We ran r2SCAN meta-GGA on SmZnSb<sub>2</sub> (P4/nmm) and found that its heat of formation is -0.64 eV per atom.
We ran r2SCAN meta-GGA on Nb<sub>2</sub>Ni<sub>3</sub>Ge (P6<sub>3</sub>/mmc) and found that its heat of formation is -0.38 eV per atom.
When Cs<sub>2</sub>ZrF<sub>6</sub> (caesium hexafluorozirconate) (Fm-3m) is calculated with r2SCAN meta-GGA, the centroid of the occupied Cs p-projected density of states is -3.91 eV.
We ran r2SCAN meta-GGA on NaEuPO<sub>4</sub> (I-4) and found that its ρ is 4.65 g/cm³, its energy above the convex hull of competing phases is 131 meV/atom and its cohesive energy of the solid is 5.27 eV per atom.
When K3Na2Se4I (R3m) is calculated with r²SCAN+rVV10, the ρ is 3.11 g/cm³, the energy above the convex hull of competing phases is 28 meV/atom and the cohesive energy of the solid is 2.89 eV per atom.
We ran r²SCAN+U on CaNiO2 (R-3m) and found that its max. atomic moment is 1.70 μ_B, its net magnetization is 0.00 T and its energy by which FM order is favored over the best competing order is -1.1 meV per magnetic atom.
We ran r2SCAN meta-GGA on CaSc<sub>2</sub>S<sub>4</sub> (Pnma) and found that its heat of formation is -2.28 eV per atom.
When CaFeF<sub>4</sub> (I4/mcm) is calculated with r²SCAN+U, the magnetic moment per atom is 0.00 Bohr magnetons per atom.